Y2Mo2O7 (I41/a) by r2SCAN+U => E$_{VBM}$ − E$_{VBM}$(opposite spin) 1.97 eV, E$_{CBM}$(opposite spin) − E$_{CBM}$ 1.27 eV